First-principles data

* Sr₃Ga₄O₉ (#2): DFT (r2SCAN) calculated least direct gap 3.61 eV
* Ca₂La₂Ir (#123): DFT (r2SCAN) interband ε2 (3 eV) 7.8, interband ε2 (5 eV) 3.9
* AlCl5 (Cm): r2SCAN+rVV10 shifted to the HSE06 gap refractive index at long wavelengths 1.69, electronic permittivity 2.85, refractive index at 589 nm 1.71, birefringence at long wavelengths 0.238, birefringence at 589 nm 0.263, Abbe number 38
* Rb₃AuGe₄ (#59): DFT (r2SCAN) electron density of states mass 1.0 m_e, effective density of conduction states at 300 K 2.6e+19 per cm³, distance to the next conduction band 0.00 eV, hole mass 0.59 m_e, hole density of states mass 3.4 m_e, effective density of valence states at 300 K 1.5e+20 per cm³
* Sc₅Co₂Ni (#140): DFT (r2SCAN) field gradient Vzz (Co) 2.01 ×10²¹ V/m², field gradient's asymmetry (Co) 0.50, quadrupole coupling size (Co) 20.4 MHz, highest NQR line (Co) 4.26 MHz, field gradient Vzz (Ni) -0.49 ×10²¹ V/m², field gradient's asymmetry (Ni) 0.00
* SrAl₂Se₄ (#66): hybrid DFT (HSE06) calculated least direct gap 4.15 eV, calculated band gap with spin-orbit coupling 4.06 eV
* Ca₈Ir₂Sn (#5): DFT (r2SCAN) elastic constant (C11) 67.8 GPa, elastic constant (C12) 13.7 GPa, elastic constant (C13) 22.1 GPa, elastic constant (C22) 59.4 GPa, elastic constant (C23) 20.0 GPa, elastic constant (C33) 49.2 GPa
* Ca₁₂Co₇ScO₂₄ (#5): r2SCAN+U shifted to the HSE06 gap calculated onset above band gap 0.03 eV, onset of direct absorption at 10 per μm 2.84 eV, direct absorption at 589 nm 0.00 per μm, efficiency of an ideal solar cell 0.5 μm thick by direct absorption 19.8 %
* Sc2RhIr (Fm-3m): DFT (r2SCAN) formation energy -1.11 eV per atom
* Na₅NiO₂S (#123): DFT (r2SCAN) mean Bader charge (Na) 0.84 e, mean Bader charge (Ni) 0.26 e, mean Bader charge (O) -1.40 e, mean Bader charge (S) -1.66 e
* Rb₃Sr₂CaCl₉ (#164): hybrid DFT (HSE06) calculated least direct gap 6.22 eV, calculated band gap with spin-orbit coupling 6.09 eV
* MgMo₂O₇ (#4): DFT (r2SCAN) density 3.43 g/cm³